Computed values

Formula & Symmetry & Case & Theory & Calculated band gap [eV] \\
\hline
tetragonal Co$_{2}$MgMn & No. 123 & under biaxial strain of -0.75% in the (001) plane & LDA & 0.00 \\
trigonal IrMoO$_{6}$Ru & No. 156 & under biaxial strain of -1% in the (0001) plane & r2SCAN & 0.00 \\
Co3Ga2B2 & Cmmm & - & LDA & 0.00 \\
hexagonal Cu$_{2}$Ta & No. 194 & - & LDA & 0.00 \\
rhombohedral HgSe$_{2}$Te$_{2}$Zn$_{3}$ & No. 160 & +1% axial strain in the [1$\bar{1}$00] direction & CAM-B3LYP+SOC & 2.42 \\
tetragonal CNiSr & No. 131 & - & vdW-DF-cx & 0.00 \\
InGaAl3Sb5 & R3m & - & r2SCAN & 0.47 \\
rhombohedral As$_{5}$Ga$_{4}$Sb & No. 160 & - & HSE06 & 0.00 \\
CuV2O6 & P-1 & +1% uniaxial strain along [001], other dimensions held & HSEsol & 3.38 \\
orthorhombic BeHgS$_{3}$Zn & No. 44 & - & HSE06 & 2.34 \\
orthorhombic MoO$_{6}$W & No. 28 & - & HISS & 3.22 \\
Ac4N2O3 & C2/m & - & HSE06 & 2.48 \\
rhombohedral Au$_{3}$RbSi & No. 160 & - & HSE06 & 0.26 \\
tetragonal BaIn$_{3}$Mg & No. 119 & under biaxial strain of +1% in the (001) plane, other dimensions fixed & vdW-DF-C09 & 0.00 \\
rhombohedral K$_{4}$Sb$_{2}$Zn & No. 166 & under biaxial strain of +1% in the (10$\bar{1}$0) plane & HSE06 & 1.41 \\
tetragonal AsTl & No. 129 & - & HSE06 & 0.00 \\
monoclinic Br$_{2}$I$_{4}$MgTh & No. 12 & - & HSE06+D3(BJ) & 3.56 \\
orthorhombic Ra$_{2}$Se$_{3}$Sr & No. 71 & - & HSE06 & 2.99 \\
rhombohedral Pb$_{3}$Se$_{2}$SnTe$_{2}$ & No. 160 & - & vdW-DF-cx & 0.39 \\
Sb2SnSe5 & P1 & -2.4% biaxial strain in the (001) plane & GW (G0W0 from HSE06) & 2.43 \\
monoclinic CaI$_{4}$Tl$_{2}$ & No. 12 & - & WC & 2.30 \\
trigonal MoTa$_{2}$ & No. 164 & - & LDA & 0.00 \\
Li2SiS3 & Cmc21 & - & GW (G0W0 from HSE06) & 5.19 \\
orthorhombic NNiSi$_{2}$SrZn & No. 22 & - & HISS & 0.00 \\